{"formula": "orthorhombic Zr2Co2Sn (100)", "sg": "Cmmm", "case": "3.9-Å-thick slab", "xc": "rev-vdW-DF2", "remark": "doubtful: it includes the strain energy of another functional's geometry", "γ_surf [J/m^2]": 1.94}